| Compound | Space group | System | Functional | Remark | E$_{vac}$ − E$_{VBM}$ [eV] |
|---|---|---|---|---|---|
| Ag$_2$CaF$_8$Ge | Cmmm, No. 65 | (010) face, 11.4 Å thick film | HSE06 hybrid DFT | - | 7.59 |
| CsVMo2O8 | - | (10-10) film, about 15 Å thick | GGA-PBEsol | - | 4.27 |
| RhS$_3$Sb | - | substitutional Sn impurity at the Rh site (Sn$_{Rh}$) in a sheet, 1/8 substitution | HSE06+SOC | doubtful: the cells may be in different spin or electronic states, so their differences needn't come from the stated change | 5.36 |
| AlAs$_3$In$_2$ | C2, No. 5 | (100) face, 12.6 Å thick film | HSE12 | - | 5.60 |
| Bi$_2$PoSe$_2$ | R3m, No. 160 | nanosheet, 2-layer-thick film | HISS | doubtful | 6.52 |
| MoSeTe$_3$W | - | neutral W vacancy (V$_{W}$) in a sheet, periodic cell with 36 atoms | HISS | doubtful | 5.09 |
| Ca$_2$O$_3$Zn | Cmc2$_1$, No. 36 | (110) face, 11.2 Å thick film | HSE12s | doubtful: the cells may differ in a second way, such as a distortion that only some of them made, so their differences needn't come from the stated change | 4.57 |
| orthorhombic TlCO2H (001) | Pnna, #52 | 8.7 Å thick film | WC | - | 6.12 |
| Al$_2$GeO$_5$ | Cmcm, No. 63 | (001) face, 9.4 Å thick film | vdW-DF3-opt2 | - | 8.34 |
| InGa4N2As3 | R3m | (11-20) surface, 7.4 Å film | N12 | - | 4.60 |
| AgHS | Aem2, No. 39 | nanosheet, 2-layer-thick film | rev-vdW-DF2 | - | 5.30 |
| Sr2HfTe4 | Pbam | (010) surface, 13.1 Å film | MVS | - | 4.91 |
| CdSeTe$_4$Zn$_4$ | Imm2, No. 44 | (100) face, 8.6 Å thick film | BEEF-vdW | - | 5.57 |
| HNSr | I4mm, No. 107 | (110) face, 10.6 Å thick film | HISS | - | 3.24 |
| Sn$_2$SrTe$_3$ | C2/m, No. 12 | (010) face, 13.7 Å thick film | HSE06 hybrid DFT | - | 5.11 |
| In$_2$Te$_5$(II) | C2/c, No. 15 | nanosheet, 1-layer slab | rVV10 | - | 5.12 |